DFT results

Formula & Space group & Method & Result \\
\hline
Ca$_{3}$Au$_{2}$Sn$_{2}$ & C2/m, No. 12 & r2SCAN & worst-axis ρ$_{0λ}$ 68.6 ×10⁻¹⁶ Ω m² \\
SrMg4Au2 & P42/mnm & r2SCAN & worst-axis ρ$_{0λ}$ 19.5 ×10⁻¹⁶ Ω m² \\
Ti$_{5}$CoZn$_{4}$ & P4/mmm, No. 123 & r2SCAN & worst-axis ρ$_{0λ}$ 83.1 ×10⁻¹⁶ Ω m²; current spin polarisation P -3 % \\
Mg$_{3}$Zn$_{3}$Ga$_{8}$ & Immm, No. 71 & r2SCAN & worst-axis ρ$_{0λ}$ 13.9 ×10⁻¹⁶ Ω m² \\
MgCuZn & P-4m2, No. 115 & r2SCAN & worst-axis ρ$_{0λ}$ 15.1 ×10⁻¹⁶ Ω m² \\
BiNi2Te2 & P63/mmc & r²SCAN+rVV10 & worst-axis ρ$_{0λ}$ 29.5 ×10⁻¹⁶ Ω m² \\
SrPtGaGe$_{2}$ & I-4m2, No. 119 & r2SCAN & worst-axis ρ$_{0λ}$ 33.6 ×10⁻¹⁶ Ω m² \\
BaSrAl & Cmcm, No. 63 & r2SCAN & worst-axis ρ$_{0λ}$ 77.2 ×10⁻¹⁶ Ω m²; current spin polarisation P -36 % \\
Sc$_{3}$CoAl & C2/m, No. 12 & r2SCAN & worst-axis ρ$_{0λ}$ 59.1 ×10⁻¹⁶ Ω m² \\
Ca$_{3}$Cu$_{2}$Zn$_{4}$ & C2/m, No. 12 & r2SCAN & worst-axis ρ$_{0λ}$ 15.6 ×10⁻¹⁶ Ω m² \\
Ti$_{3}$MoSn$_{2}$ & Cmmm, No. 65 & r2SCAN & worst-axis ρ$_{0λ}$ 28.1 ×10⁻¹⁶ Ω m² \\
CaCuGa$_{2}$Al & I-4m2, No. 119 & r2SCAN & worst-axis ρ$_{0λ}$ 14.5 ×10⁻¹⁶ Ω m² \\
MgPdAl & Imma, No. 74 & r2SCAN & worst-axis ρ$_{0λ}$ 22.1 ×10⁻¹⁶ Ω m² \\
Hf4WZn3 & P4/mmm & r2SCAN & worst-axis ρ$_{0λ}$ 49.9 ×10⁻¹⁶ Ω m² \\
BaBi & C2/m, No. 12 & r²SCAN+rVV10 & worst-axis ρ$_{0λ}$ 317 ×10⁻¹⁶ Ω m² \\
Sc$_{4}$GeSbSe$_{2}$ & P2/m, No. 10 & r2SCAN & worst-axis ρ$_{0λ}$ 25.4 ×10⁻¹⁶ Ω m² \\
Sc8GaSn2 & C2/m & r2SCAN & worst-axis ρ$_{0λ}$ 43.0 ×10⁻¹⁶ Ω m²; current spin polarisation P 10 % \\
Ni2AuAl2 & P4/mbm & r2SCAN & worst-axis ρ$_{0λ}$ 16.3 ×10⁻¹⁶ Ω m² \\
LiPb$_{2}$MnO$_{6}$ & R3, No. 146 & r2SCAN & worst-axis ρ$_{0λ}$ 108 ×10⁻¹⁶ Ω m²; current spin polarisation P 20 % \\
Ba$_{7}$Sn$_{3}$N$_{2}$ & Cmmm, No. 65 & r2SCAN & worst-axis ρ$_{0λ}$ 547 ×10⁻¹⁶ Ω m² \\
Mn$_{2}$AsO$_{6}$ & P4$_{2}$/mnm, No. 136 & r²SCAN+U & worst-axis ρ$_{0λ}$ 147 ×10⁻¹⁶ Ω m²; current spin polarisation P 100 % \\
La$_{2}$Rh$_{6}$Sb & C2/m, No. 12 & r2SCAN & worst-axis ρ$_{0λ}$ 34.3 ×10⁻¹⁶ Ω m² \\
LaPt2B & P6222 & r2SCAN & worst-axis ρ$_{0λ}$ 36.0 ×10⁻¹⁶ Ω m² \\
Ba$_{2}$Rh$_{2}$Sb & C2/c, No. 15 & r²SCAN+rVV10 & worst-axis ρ$_{0λ}$ 112 ×10⁻¹⁶ Ω m² \\
ZrRh$_{2}$IrB & P4/mmm, No. 123 & r2SCAN & worst-axis ρ$_{0λ}$ 524 ×10⁻¹⁶ Ω m² \\
Ti2Ta2Rh & I4/mmm & r2SCAN & worst-axis ρ$_{0λ}$ 22.5 ×10⁻¹⁶ Ω m² \\
Y$_{6}$Mg$_{5}$In & Cmmm, No. 65 & r2SCAN & worst-axis ρ$_{0λ}$ 21.3 ×10⁻¹⁶ Ω m² \\
Y$_{2}$FeNiSi$_{4}$ & Amm2, No. 38 & r2SCAN & worst-axis ρ$_{0λ}$ 52.4 ×10⁻¹⁶ Ω m² \\
Sc$_{2}$AsSe & Pmmn, No. 59 & r2SCAN & worst-axis ρ$_{0λ}$ 26.8 ×10⁻¹⁶ Ω m² \\
Ni5Pt7 & C2/m & r2SCAN & worst-axis ρ$_{0λ}$ 11.8 ×10⁻¹⁶ Ω m²; current spin polarisation P 32 % \\
Y$_{2}$SbTe & R3m, No. 160 & r²SCAN+rVV10 & worst-axis ρ$_{0λ}$ 56.8 ×10⁻¹⁶ Ω m² \\
La3Au2Ge4 & C2/m & r2SCAN & worst-axis ρ$_{0λ}$ 41.2 ×10⁻¹⁶ Ω m² \\